Computed values

According to BEEF-vdW on rescaled rev-vdW-DF2 geometries, Al/Sc-terminated Al₃Sc(111) with one Al atom 4.9 Å below the surface replaced by Cu (remark: the same calculation in rev-vdW-DF2 missed its lab check on pure metals) has a substitution energy E_sub (Cu on the Al site, elemental solid reference states) of 0.28 eV. At the BEEF-vdW on rescaled rev-vdW-DF2 geometries level, Br substituting for one W atom at a depth of 4.4 Å in W(110) (remark: the same calculation in rev-vdW-DF2 missed its lab check on pure metals) shows a formation energy of substitutional Br on the W site relative to HBr(g) − 1/2 H₂(g) and W(s) of 5.25 eV. At the RPBE on rescaled rev-vdW-DF2 geometries level, Mo_Cu in Cu(111) (site depth 2.1 Å) (remark: the same calculation in rev-vdW-DF2 missed its lab check on pure metals) shows a substitution energy E_sub (Mo on the Cu site, elemental solid reference states) of 1.89 eV and a seg. energy (ref. like site at depth 4.1 Å, negative favors this site) of 0.09 eV. At the r²SCAN+rVV10 on rescaled rev-vdW-DF2 geometries level, Ta_Mo in Mo(100) (site depth 4.6 Å) (remark: the same calculation in rev-vdW-DF2 missed its lab check on pure metals) shows a substitution energy E_sub (Ta on the Mo site, elemental solid reference states) of -0.35 eV. According to BEEF-vdW on rescaled rev-vdW-DF2 geometries, Zn in place of one Si atom 5.4 Å below the Sc-terminated ScSi(010) surface (axes c < a < b) (remark: the same calculation in rev-vdW-DF2 missed its lab check on pure metals; run without spin, though it may be magnetic) has a substitution energy E_sub (Zn on the Si site, elemental solid reference states) of 1.10 eV. At the rev-vdW-DF2 level, Ru in place of one Al atom in the top plane of the Al-terminated γ-TiAl(110) surface (indices of the four-atom cell) (remark: this method missed its lab check on pure metals) shows a substitution energy E_sub (Ru on the Al site, elemental solid reference states) of 0.35 eV and a seg. energy (ref. like site at depth 5.5 Å, negative favors this site) of 0.53 eV. According to BEEF-vdW on rescaled rev-vdW-DF2 geometries, one S-for-Si substitution 6.1 Å deep in CoSi₂(111) with Si termination (remark: the same calculation in rev-vdW-DF2 missed its lab check on pure metals; the thin clean slab is slightly more stable with its upper planes slid) has an E_f(S_Si) referenced to H₂S(g) − H₂(g) and solid Si of 1.08 eV. At the r²SCAN+rVV10 on rescaled rev-vdW-DF2 geometries level, substitutional B at the Nb site 3.3 Å below the Si-terminated NbSi₂(101̄2) surface (B relaxes off the site) (remark: the same calculation in rev-vdW-DF2 missed its lab check on pure metals; metastable, as the impurity lies lower away from the site) shows a B-on-Nb defect formation energy E_f (chemical potentials: gas-phase BH₃ − 3/2 H₂ for B, elemental solid for Nb) of 3.18 eV.